Calculated properties

Within DFT (r2SCAN), a thin film exposing the (001) face of Ca4Sn2N (ca. 7 Å thick, in the ordered crystal's own setting, outermost Ca sites occupied by Cd) is found to have an E_vac − E_F of 4.44 eV.
Within BLYP, trigonal Ba6NiCu in P-31c (remark: doubtful: it includes the strain energy of another functional's geometry) is found to have a heat of formation of -0.01 eV atom⁻¹.
The (010) surface plane of monoclinic MgZn3S4 in Cm (t_film = 9.6 Å) was studied in DFT (r2SCAN), where its electron affinity χ equals 3.13 eV.
A Cd-for-Li substitution (Cd_{Li}) (6-fold site) in monoclinic Li2CrCl4 in C2/c (1 in every 8 substituted) was studied in hybrid DFT (HSE06) (remark: not the ground state), where its computed largest spacing between adjacent energy levels near the Fermi level equals 1.917 eV, its computed ε(lowest unoccupied) − ε(highest occupied) equals 0.000 eV, its total spin moment m_s of the cell equals 17 Bohr magnetons and its maximum atom-resolved spin moment equals 3.754 Bohr magnetons.
Neutral interstitial C (C_{i}) in tetragonal Ba2Au3Zn4Sn in P-4m2 (30-atom supercell) was studied in r²SCAN+SOC, where its DOS within ~0.4 eV of E_F equals 0.403 states/eV per atom.
Within MACE-MPA-0 (machine-learned potential), Co2PdNi in P3m1 is found to have a Voigt–Reuss–Hill shear modulus of 71.95 GPa, a Young's modulus (Voigt–Reuss–Hill average) of 191.4 GPa, a C11 of 310.4 GPa, a C12 of 156.2 GPa, a C13 of 111.0 GPa and a C33 of 313.1 GPa.
A neutral Se vacancy (site 6 of 6) in Sn3GeS2Se6 in P3m1 (36-atom cell) was studied in B3LYP, where its computed largest spacing between adjacent energy levels near the Fermi level equals 1.526 eV and its computed ε(lowest unoccupied) − ε(highest occupied) equals 1.526 eV.
Within r²SCAN+rVV10, a neutral O vacancy (V_{O}) in orthorhombic LiMnO2 in Fddd (32-atom supercell) is found to have a total spin moment m_s of the cell of 0.000 Bohr magnetons and a maximum atom-resolved spin moment of 3.797 Bohr magnetons.
Sc5Ga2N7 in C2/m was studied in MACE-MPA-0 (machine-learned potential), where its compression modulus equals 194 GPa.
The (11-20) surface of CsCrVCl6 in P312 (9.3 Å film) was studied in DFT (r2SCAN), where its mean NN distance equals 2.460 Å, its distance between the top and bottom atomic planes of the slab equals 8.899 Å and its minimum atomic pair distance r_min equals 2.262 Å.
Within PET-OMat-S (machine-learned potential), a Li-for-Zn substitution (Li_{Zn}) in tetragonal Ag2Zn2Sn in P4/mbm (1 in every 12 substituted) is found to have a ΔE_sub of -0.59 eV.
ZnCdHg2S3Se in Pm was studied in mBEEF, where its heat of formation equals -0.47 eV atom⁻¹.
Within MGGAC, a neutral Rh interstitial in LiRhSe2 in P-3m1 (36-atom cell) (remark: doubtful) is found to have an extinction coefficient κ (λ = 193 nm) of 1.275.
Within DFT (PBEsol), a neutral N vacancy (site 7 of 8) in In3GaAl4N8 in P3m1 (48-atom cell, from the pure elements) is found to have an E_f of 1.56 eV.
A P-for-S substitution (P_{S}) (site 2 of 2) in monoclinic Sc6Se2S3 in C2/m (1 in every 9 substituted) was studied in hybrid DFT (HSE06), where its ΔE_sub equals 0.29 eV.
Within DFT (r2SCAN), a neutral In vacancy (V_{In}) (site 1 of 2) in orthorhombic In4GaB2As7 in Imm2 (28-atom supercell) is found to have a mean outward relaxation of the nearest neighbours around the defect of -0.256 Å and a greatest distance moved by any host atom of 0.454 Å.